DFT results

At the optB88-vdW//rev-vdW-DF2 level, the bond-breaking step CH₃OH* → CH₃O* + hydrogen adatom on molybdenum (321) with a preadsorbed CO density of 9.0 nm⁻² (slab area 1.11 × 10⁻¹⁴ cm² per cell) (remark: the same calculation in rev-vdW-DF2 missed its lab check on clean surfaces' barriers; the layer has a lower arrangement that the search missed; the layer rearranges into a higher form than its reference, and a lower one may exist; the search may have missed a lower arrangement of the layer) shows an activation barrier relative to the adsorbed reactant of 0.81 eV and a change in transition-state energy from the clean surface, with both energies relative to the gas of 0.32 eV. According to optB88-vdW//rev-vdW-DF2, the reaction Ru(acac)2(CO)* → Ru(acac)(CO)* + acac* on Ru(10-15) (acac: acetylacetonate) (remark: the same calculation in rev-vdW-DF2 missed its lab check; the barrier may be too low, as DFT didn't follow the whole path) has an activation barrier relative to the adsorbed reactant of 0.30 eV. At the optB88-vdW//rev-vdW-DF2 level, the reaction Me-amd* → CH3CNCH3* + CH3N* on Al-terminated NiAl(100) (Me-amd: N,N'-dimethylacetamidinate) (remark: the same calculation in rev-vdW-DF2 missed its lab check) shows an activation barrier relative to the adsorbed reactant of 0.26 eV. According to RPBE//rev-vdW-DF2, HI* → H* + I* on PF₃-precovered Rh(111) (3.0 PF₃/nm²) (slab area 1.01 × 10⁻¹⁴ cm² per cell) (remark: the saddle is mainly another motion than the bond's breaking; the top lies below the separated reactants or products) has an activation barrier relative to the adsorbed reactant of -0.05 eV and a reverse barrier referenced to the products adsorbed separately of 1.72 eV. According to optB88-vdW//rev-vdW-DF2, *CHCCHCHCHC decomposition to *CHCHCHC + *CHC over the Ni/Si-terminated (010) facet of NiSi (lattice constants b < a < c) (remark: the same calculation in rev-vdW-DF2 missed its lab check; the surface itself rearranges; a much lower path may exist) has an activation barrier relative to the adsorbed reactant of 1.98 eV. According to RPBE//rev-vdW-DF2, MoCl dissociation (MoCl* → Mo* + Cl*) on Mo₃Si(110), Si terminated, at an Si precoverage of 5.9 per nm² (slab area 1.35 × 10⁻¹⁴ cm² per cell) (remark: the surface itself rearranges; the top lies below the separated reactants or products) has an activation barrier relative to the adsorbed reactant of 0.39 eV and a change in transition-state energy from the clean surface, with both energies relative to the gas of -0.42 eV. At the r²SCAN+rVV10//rev-vdW-DF2 level, the loss of one Cl atom from adsorbed SiCl₃F to the Co/Si-terminated CoSi₂(110) surface, leaving SiCl₂F* and Cl* (remark: the same calculation in rev-vdW-DF2 missed its lab check) shows an activation barrier relative to the adsorbed reactant of 0.53 eV and a transition-state energy relative to the gas-phase reactant of 0.05 eV. According to r²SCAN+rVV10//rev-vdW-DF2, the reaction Cu(acac)2* → Cu(CH3C(O)CHC(CH2)O)(acac)* + H* on Al-terminated θ-CuAl2(001) precovered with 16.4 H per nm² (1.83 nm² cell, acac: acetylacetonate) (remark: the same calculation in rev-vdW-DF2 missed its lab check on clean surfaces' barriers; the surface itself rearranges; the layer rearranges into a higher form than its reference, and a lower one may exist; the barrier may be too high, as the path starts above the reactants' lowest state; may include a further rebuilding of the surface) has an activation barrier relative to the adsorbed reactant of 1.93 eV. At the RPBE//rev-vdW-DF2 level, the reaction Ru(tmm)(CO)* → Ru(tmm)* + CO* on Al/Ru-terminated RuAl(110) (tmm: trimethylenemethane) shows an activation barrier relative to the adsorbed reactant of 0.27 eV. According to r²SCAN+rVV10//rev-vdW-DF2, the splitting of Mo(PF₃)₂* into Mo(PF₃)* and PF₃* on the Mo₅Si₃(110) surface with silicon as the outermost layer (remark: the same calculation in rev-vdW-DF2 missed its lab check; an earlier saddle may be higher) has an activation barrier relative to the adsorbed reactant of 1.92 eV. According to rev-vdW-DF2, MoOI₂* → MoI₂* + O* on the Mo/Si-terminated (110) surface of tetragonal MoSi₂ (remark: this method missed its lab check) has an activation barrier relative to the adsorbed reactant of 1.06 eV. At the r²SCAN+rVV10//rev-vdW-DF2 level, the reaction Hf(CH3)(Cp)* → Hf(Cp)* + CH3* on Hf/N-terminated HfN(100) (remark: the same calculation in rev-vdW-DF2 missed its lab check) shows an activation barrier relative to the adsorbed reactant of 1.21 eV. According to rev-vdW-DF2, the reaction SiHCl3* → SiHCl2* + Cl* on Si-terminated PtSi(011) (axes b < a < c) precovered with 3.8 CH2CHCH2 per nm² (slab area 1.58 × 10⁻¹⁴ cm² per cell) (remark: this method missed its lab check on clean surfaces' barriers; the barrier may be too high, as the path starts above the reactants' lowest state; the layer rearranges into a higher form than its reference, and a lower one may exist; DFT didn't follow the whole path) has an activation barrier relative to the adsorbed reactant of 1.52 eV, a reverse barrier referenced to the products adsorbed separately of 2.30 eV and a transition-state energy relative to the gas-phase reactant of 1.08 eV. At the rev-vdW-DF2 level, dissociation of adsorbed H₂ into 2 adsorbed H atoms on Ir(211) at an O precoverage of 9.1 nm⁻² (slab area 1.09 × 10⁻¹⁴ cm² per cell) (remark: this method missed its lab check on clean surfaces' barriers; a pose with a barely broken bond is lower; an adsorbed state may be short-lived; the layer has a lower arrangement that the search missed; the search may have missed a lower arrangement of the layer; the saddle is mainly another motion than the bond's breaking) shows an activation barrier relative to the adsorbed reactant of 0.12 eV. At the optB88-vdW//rev-vdW-DF2 level, splitting of chemisorbed CHNH into adsorbed HCN and a hydrogen adatom on Al-terminated Ni₂Al₃(101̄1) (remark: the same calculation in rev-vdW-DF2 missed its lab check) shows an activation barrier relative to the adsorbed reactant of 1.85 eV. According to r²SCAN+rVV10//rev-vdW-DF2, the reaction Si3H8* → SiH3SiHSiH3* + H* on Ru/Si-terminated CsCl-type RuSi(110) precovered with 3.1 PF3 per nm² (0.97 nm² cell) (remark: the same calculation in rev-vdW-DF2 missed its lab check on clean surfaces' barriers; an adsorbate has partly split; it may split as it lands) has an activation barrier relative to the adsorbed reactant of 0.68 eV. According to RPBE//rev-vdW-DF2, the reaction Al(iPr-amd)(CH3)* → Al(CH3)* + iPr-amd* on Co(0001) (iPr-amd: N,N'-diisopropylacetamidinate) has an activation barrier relative to the adsorbed reactant of 0.94 eV. At the r²SCAN+rVV10//rev-vdW-DF2 level, F elimination from adsorbed SiHF₃ to adsorbed SiHF₂ on Si-terminated ZrSi₂(021) (lattice axes c < a < b) (remark: the same calculation in rev-vdW-DF2 missed its lab check; DFT didn't follow the whole path) shows an activation barrier relative to the adsorbed reactant of 0.45 eV and a transition-state energy relative to the gas-phase reactant of 0.21 eV. According to RPBE//rev-vdW-DF2, the reaction AlH(CH3)2* → AlH(CH3)* + CH3* on Al/Ir-terminated IrAl(110) precovered with 15.6 Ir per nm² (1.02 nm² cell) (remark: a bond is so stretched that an adsorbate may be little more than its pieces; a pose with a barely broken bond is lower; an adsorbed state may be short-lived; it may split as it lands; further bonds break past the saddle) has an activation barrier relative to the adsorbed reactant of 0.45 eV. According to RPBE//rev-vdW-DF2, the reaction Si3H8* → SiH3SiH2SiH2* + H* on Si-terminated NiSi2(111) precovered with 15.6 Si per nm² (1.15 nm² cell) (remark: the reactant is unbound in this method, so this means little) has an activation barrier relative to the adsorbed reactant of 0.92 eV. According to RPBE//rev-vdW-DF2, the surface reaction CH₃NCH* → CH₂NCH* + H* over IrSi(011), Si-terminated, axes b < a < c, with a preadsorbed Si density of 7.6 per nm² (slab area 1.57 × 10⁻¹⁴ cm² per cell) (remark: the surface itself rearranges) has an activation barrier relative to the adsorbed reactant of 1.19 eV, a reverse barrier referenced to the products adsorbed separately of 0.83 eV and a change in transition-state energy from the clean surface, with both energies relative to the gas of -0.97 eV. According to r²SCAN+rVV10//rev-vdW-DF2, Al(CH₃)₂Cl(ads) → Al(CH₃)₂(ads) + Cl(ads) on Al/Cu-terminated η2-CuAl(001) in the b < c < a axis setting (remark: the same calculation in rev-vdW-DF2 missed its lab check) has an activation barrier relative to the adsorbed reactant of 0.55 eV and a transition-state energy relative to the gas-phase reactant of -1.28 eV. At the optB88-vdW//rev-vdW-DF2 level, the reaction SiBr2Cl2* → SiBrCl2* + Br* on Si-terminated HfSi(210) (axes b < c < a) (remark: the same calculation in rev-vdW-DF2 missed its lab check) shows an activation barrier relative to the adsorbed reactant of 0.18 eV and a transition-state energy relative to the gas-phase reactant of -0.74 eV. According to rev-vdW-DF2, SiFN(CH₃)₂* dissociating to N(CH₃)₂* + SiF* on Si/Ti-terminated C54 TiSi₂(131) in the a < b < c axis convention (remark: this method missed its lab check) has an activation barrier relative to the adsorbed reactant of 0.39 eV. At the RPBE//rev-vdW-DF2 level, bond scission in WOCl₄* giving WCl₄* + O* on Si-terminated tetragonal WSi₂(112) after adsorption of an additional 14.5 Si atoms nm⁻² (slab area 1.24 × 10⁻¹⁴ cm² per cell) (remark: the surface itself rearranges; the layer rearranges into a lower form than its reference; the barrier may be too high, as the path starts above the reactants' lowest state; the saddle has no imaginary mode on a rigid slab; the search may have missed a lower arrangement of the layer; further bonds break past the saddle) shows an activation barrier relative to the adsorbed reactant of 0.52 eV. According to rev-vdW-DF2, SiCl₃OCH(CH₃)₂(a) → CH₃CH(CH₃)O(a) + SiCl₃(a), Ti₅Si₃(0001), Si/Ti termination (remark: this method missed its lab check; the program warned about an electronic state; only an estimate, as no saddle converged) has an activation barrier relative to the adsorbed reactant of 0.93 eV and a transition-state energy relative to the gas-phase reactant of -1.64 eV.